Calculations on As substituting for Si in wadsleyite (Mg2SiO4) (Imma) (1 in 4) with rSCAN yield a total spin magnetic moment of the cell of 1 μ_B and a largest atomic spin magnetic moment of 0.247 μ_B.

Calculations on Rh_Mg in antifluorite magnesium germanide (3.12% Rh doping) with GAM (remark: doubtful: the moment doesn't fit the electron count, so bands are partly filled on this k-mesh) yield a total spin magnetic moment of the cell of 1.472 μ_B and a largest atomic spin magnetic moment of 0.510 μ_B.

With PBEsol, we obtain for As substituting for S in Rb2TaSCl5 (I4mm) (1 in 4) a total spin magnetic moment of the cell of 1 μ_B and a largest atomic spin magnetic moment of 0.338 μ_B.

With PBEsol, we obtain for C_N (next to 1 In and 5 Sc) in Y2Sc3In2N7 (I4mm, #107) (7.14% C doping) (remark: doubtful) a total spin magnetic moment of the cell of 0.153 μ_B and a largest atomic spin magnetic moment of 0.029 μ_B.

With PBEsol+U, we obtain for Mo_La in delafossite LaCuO2 (R-3m, #166) (substitution level 1/13) a total spin magnetic moment of the cell of 3 μ_B.

With LDA, we obtain for Te substituting for Ga in GaS (R-3m) (1 in 14) a total spin magnetic moment of the cell of 1 μ_B and a largest atomic spin magnetic moment of 0.411 μ_B.

With PBEsol, we obtain for a neutral Ni vacancy (site 3 of 3) in CrRh2Ni5 (Pbam) (32-atom cell) (remark: doubtful: the cells may be in different spin or electronic states, so their differences needn't come from the stated change) a total spin magnetic moment of the cell of 0.756 μ_B.

Calculations on As substituting for S in a sheet of Ga2SeS (1 in 8) with MS-B86bl yield a total spin magnetic moment of the cell of 1 μ_B and a largest atomic spin magnetic moment of 0.236 μ_B.

With r2SCAN, we obtain for Cd_Sc in 3R-ScCuO2 (substitution level 1/13) a total spin magnetic moment of the cell of 1 μ_B and a largest atomic spin magnetic moment of 0.104 μ_B.

With r2SCAN+rVV10, we obtain for Nb_Cr in CrO2F2 (chromyl fluoride) (P2_1/c, #14) (substitution level 1/8) a total spin magnetic moment of the cell of 1 μ_B and a largest atomic spin magnetic moment of 0.549 μ_B.

Calculations on neutral O_i in Sr2MoAlO6 (Fm-3m, #225) (40-atom host supercell) with HSE12 yield a total spin magnetic moment of the cell of 2 μ_B and a largest atomic spin magnetic moment of 0.595 μ_B.

Calculations on Nb_Al (6-fold site) in theta-aluminum oxide (substitution level 1/12) with PBEsol yield a total spin magnetic moment of the cell of 2 μ_B.

With PBEsol, we obtain for In substituting for Pb (site 2 of 2) in PbO (P212121) (1 in 16) a total spin magnetic moment of the cell of 1 μ_B and a largest atomic spin magnetic moment of 0.112 μ_B.

Calculations on Ge_P (site 1 of 2) in Al2NP (Cm, #8) (substitution level 1/8) with LDA (remark: doubtful) yield a total spin magnetic moment of the cell of 0.003 μ_B and a largest atomic spin magnetic moment of 0.000 μ_B.

Calculations on Ge_As (site 3 of 6) in GaAl3B2As6 (P3m1, #156) (substitution level 1/24) with PBEsol (remark: doubtful) yield a total spin magnetic moment of the cell of 0.464 μ_B and a largest atomic spin magnetic moment of 0.079 μ_B.

With r2SCAN, we obtain for H_O (4-fold site) in orthorhombic lanthanum yttrium oxide (Pnma, #62) (substitution level 1/24) a total spin magnetic moment of the cell of 1 μ_B and a largest atomic spin magnetic moment of 0.092 μ_B.

Calculations on Pb_In in InGa2N3 (Pmn2_1, #31) (substitution level 1/4) with BEEF-vdW (remark: doubtful) yield a total spin magnetic moment of the cell of 0.123 μ_B and a largest atomic spin magnetic moment of 0.028 μ_B.

With PBEsol, we obtain for Sn_Al (site 1 of 2) in ordered Sc0.5Al0.5N (P3m1, #156) (substitution level 1/8) (remark: doubtful) a total spin magnetic moment of the cell of 0.483 μ_B and a largest atomic spin magnetic moment of 0.055 μ_B.

With r2SCAN-L, we obtain for neutral V_Al in Al2TeSe4 (I4/m, #87) (28-atom host supercell) (remark: doubtful: the moment doesn't fit the electron count, so bands are partly filled on this k-mesh) a total spin magnetic moment of the cell of 1.429 μ_B and a largest atomic spin magnetic moment of 0.100 μ_B.

Calculations on Br_Te (site 4 of 4) in In5Ga3Te4Se4 (Pm, #6) (substitution level 1/8) with r2SCAN+D3(BJ) (remark: doubtful: the moment doesn't fit the electron count, so bands are partly filled on this k-mesh) yield a total spin magnetic moment of the cell of 0.557 μ_B and a largest atomic spin magnetic moment of 0.069 μ_B.

Calculations on Al_C (2-fold site) in CsC2N5 (C2/c, #15) (substitution level 1/8) with PBEsol (remark: doubtful: the cell isn't fully relaxed) yield a total spin magnetic moment of the cell of 1 μ_B and a largest atomic spin magnetic moment of 0.647 μ_B.

With AM05, we obtain for Cd_Ga (site 3 of 3) in ScCu4Ga3O8 (P2/m, #10) (substitution level 1/6) a total spin magnetic moment of the cell of 1 μ_B and a largest atomic spin magnetic moment of 0.093 μ_B.

Calculations on Ba substituting for La in LaInO3 (P63/mmc) (1 in 6) with optB88-vdW yield a total spin magnetic moment of the cell of 0.947 μ_B and a largest atomic spin magnetic moment of 0.060 μ_B.

With OFR2, we obtain for Ga_B in dolomite-type MnB2SnO6 (substitution level 1/8) a total spin magnetic moment of the cell of 20 μ_B and a largest atomic spin magnetic moment of 4.547 μ_B.